First-principles data

crystal, symmetry, case, method, remark, result
reaction Rh(CH2CHCH2)3(g) + 9/4 chd(g) → Rh(s) + 15/4 C6H6(g) + 21/4 H2(g), -, "chd: 1,3-cyclohexadiene", CCSD(T) with measured sublimation enthalpies, -, reaction enthalpy ΔH at T = 298 K -1.68 eV
"EtOH adsorbed on bare tetragonal SrTiO3(001), TiO2-ended", -, "undissociated, 0.83 molecules/nm²", RPBE-D3//r2SCAN+rVV10, the real surface's reconstruction is left out, Ead (negative values indicate attraction to the surface) -1.01 eV
V2AlC (vanadium aluminum carbide), No. 194, "interstitial N diffusion, highest-D direction, (001) in-plane", r2SCAN+rVV10 + harmonic transition-state theory on rescaled r2SCAN geometries and vibrations, "not checked against measurements; one saddle of the network is mostly a move of host atoms, with an assumed prefactor; most of the impurity would be trapped at vacancies, so a measured diffusivity would be lower", "common logarithm of the diffusion constant in m² s⁻¹ at 100 °C -33.5; common logarithm of the diffusion constant in m² s⁻¹ at 400 °C -21.2; common logarithm of the diffusion constant in m² s⁻¹ at 800 °C -15.5; diffusion Ea (local Arrhenius slope, 400 °C) 2.05 eV; log₁₀ of the diffusivity prefactor in m²/s at 400 °C -5.9"
amorphous In-Zn-O with In:Zn = 1:5, -, "O atom (bonded to 1 In and 3 Zn; 2.87 Å from the defect) at an O vacancy with one H 2.6 Å away (charge +1; as H on metal; the missing O was bonded to 1 In and 3 Zn; the metals nearest to the vacant site are Zn at 2.4 Å, Zn at 2.6 Å, Zn at 2.7 Å, In at 2.9 Å and Zn at 3.1 Å)", HSE06 on r2SCAN geometries, "such values missed their lab check; a learned potential made the glass; includes a lasting rearrangement of the glass; the sign means little, as η is near 1", ¹⁷O quadrupole coupling constant (C_Q) -2.16 MHz